Calculated properties

According to DFT-LDA, Cd$_2$SeTe (space group P4/nmm) (starting structure Pmn2_1) has a N(E) within ~0.2 eV of E$_F$ of 0.379 states/eV per atom. At the r2SCAN meta-GGA level, MgEu (space group Pm$\bar{3}$m) (remark: doubtful) shows a N(E) within ~0.2 eV of E$_F$ of 1.508 states/eV per atom and a degree of spin polarisation around E$_F$ of 52.39 %. At the GGA-PBEsol level, NbSiAs (space group P4/nmm) shows a N(E) within ~0.2 eV of E$_F$ of 0.196 states/eV per atom. According to GGA-PBE, germanium carbide (GeC) (space group Pm) has a N(E) within ~0.2 eV of E$_F$ of 0.232 states/eV per atom. At the GGA-PBE level, a freestanding sheet of PbGeS$_2$Se$_2$ (strained +2.4% along both in-plane axes) shows a N(E) within ~0.2 eV of E$_F$ of 0.289 states/eV per atom, an energy difference ΔE with respect to the unstrained lattice of 10.36 meV per atom and a mean in-plane 2D stress (positive = tensile) of 1.696 N/m. At the GGA-PBEsol level, Nb$_2$MnSi$_6$ (space group C222) (+3% (001) biaxial strain) shows a N(E) within ~0.2 eV of E$_F$ of 0.239 states/eV per atom, a degree of spin polarisation around E$_F$ of -42.33 %, a maximum spin magnetic moment on a single atom of 1.389 Bohr magnetons, an energy difference ΔE with respect to the unstrained lattice of 25.66 meV per atom and a mean in-plane normal stress in the tension-positive convention of 9.463 GPa. At the r2SCAN meta-GGA level, LuYIn2 (space group Fm-3m) shows a N(E) within ~0.2 eV of E$_F$ of 0.532 states/eV per atom and a mean Fermi speed of 4.436 10⁵ m/s. According to GGA-PBE, BaCu$_3$Ga$_4$ (space group P4/mmm) (+1.5% (001) biaxial strain) has a N(E) within ~0.2 eV of E$_F$ of 0.453 states/eV per atom, an energy difference ΔE with respect to the unstrained lattice of 2.431 meV per atom and a mean in-plane normal stress in the tension-positive convention of 1.298 GPa. At the revPBE level, HfTi2VSi4 (space group Pmmm) shows a N(E) within ~0.2 eV of E$_F$ of 0.592 states/eV per atom. According to rev-vdW-DF2, cubic perovskite BaMoO$_3$ (remark: doubtful: the k-mesh, or the interpolation on it, may be too coarse) has a N(E) within ~0.2 eV of E$_F$ of 0.393 states/eV per atom. According to GGA-PBE, BaZrPb$_6$ (space group P4/mmm) (in the BaZrIn$_6$ lattice) has a N(E) within ~0.2 eV of E$_F$ of 0.617 states/eV per atom. According to GGA-PBEsol, HfNi$_2$Si$_2$ (space group I4/mmm) (-0.8% (001) biaxial strain) has a N(E) within ~0.2 eV of E$_F$ of 0.556 states/eV per atom.